Q: What does r²SCAN+rVV10 give for the etch step O3(g) → O (on 2 C) + O2 (near the surface, with no covalent bond to it) (O3 breaking its O-O bond) on free sheet of graphene (1.30 nm² slab cell) (remark: its electronic state is in doubt)?
A: The O-O distance at the transition state (a bond that the reaction breaks) is 1.49 Å and the lower bound on the transition state's imaginary frequency is 393 cm-1.